A surface In atom (bonded to 3 As, and to Cl of the adsorbate; 0.3 Å below the adsorbate-free surface's top heavy atom) beside the adsorbed product of the step HfCl4 → HfCl3* + Cl* on InAs(110) (clean surface) (0.64 nm⁻² coverage) was studied in HSE06 ΔSCF on r2SCAN+rVV10 geometries (remark: its lab check passed, but had no case like this; its calibration, in a metal, may not carry over; the product may have lower forms), where its core-level In 3d5/2 binding energy (from the vacuum level of the adsorbate-free surface, calibrated to one measured line) equals 449.08 eV. An In atom (in C2H6In; bonded to 2 C, and to 2 S of the surface) of the adsorbed product of the step S-H* + InMe3 → S-InMe2* + CH4 on zinc-blende ZnS(110) with one H2S per outermost Zn, two thirds intact and one third as SH + H (0.82 nm⁻² coverage) was studied in PBEsol ΔSCF on r2SCAN+rVV10 geometries (remark: its lab check passed, but had no case like this; the surface is metastable, as it has a lower form; its calibration, in a metal, may not carry over; the product may have lower forms), where its core-level In 3d5/2 binding energy (from the vacuum level of the adsorbate-free surface, calibrated to one measured line) equals 449.35 eV. A surface In atom (bonded to 4 O; 4.3 Å below the adsorbate-free surface's top heavy atom) beside the adsorbed product of the step O-H* + O-AlMe(OiPr)* → (O)2Al(OiPr)* + CH4 (earlier: AlMe2(OiPr) monomer binds at O-H and loses Me as CH4) on non-crystalline InGaZnO4 carrying 6.9 OH per nm² of surface (0.86 nm⁻² coverage) was studied in HSE06 ΔSCF on r2SCAN+rVV10 geometries (remark: its lab check passed, but had no case like this; one small patch, and a learned potential made the glass; the surface is metastable, as it has a lower form; its calibration, in a metal, may not carry over; the product may have lower forms), where its core-level In 3d5/2 binding energy (from the vacuum level of the adsorbate-free surface, calibrated to one measured line) equals 448.97 eV. A surface In atom (bonded to 3 P, and to O of the adsorbate; 2.5 Å below the adsorbate-free surface's top heavy atom) beside intact adsorbed O2 on bare InP(110) (coverage 0.68 per nm²) was studied in r2SCAN ΔSCF on r2SCAN+rVV10 geometries (remark: its lab check passed, but had no case like this; its calibration, in a metal, may not carry over; a bond of the surface opens), where its core-level In 3d5/2 binding energy (from the vacuum level of the adsorbate-free surface, calibrated to one measured line) equals 449.37 eV. Within r2SCAN ΔSCF on r2SCAN+rVV10 geometries, an In atom (in CH3In; bonded to C, and to C and Si of the surface) of reacted InMe3 (split into CH3In (on C and Si), CH3 (on Si) and CH3 (on C)) on clean 4H-SiC (11-20) (0.93 nm⁻² coverage) (remark: its lab check passed, but had no case like this; its calibration, in a metal, may not carry over; other products may be lower) is found to have a core-level In 3d5/2 binding energy (from the vacuum level of the adsorbate-free surface, calibrated to one measured line) of 449.50 eV.